Calculated properties

* ordered Mg0.5Zn0.5S in Pna21, No. 33: evGW0 from r2SCAN minimum vertical QP gap in eigenvalue-only self-consistent GW with fixed W (evGW0) 4.86 eV
* pyrochlore Y2Ge2O7 in Fd-3m, No. 227: evGW0 from r2SCAN minimum vertical QP gap in eigenvalue-only self-consistent GW with fixed W (evGW0) 6.25 eV